We ran r²SCAN on In2RhNi2Sc5 in P4/mbm and found that its interband contribution to ε2 at 3 eV is 13 and its interband contribution to ε2 at 5 eV is 9.0.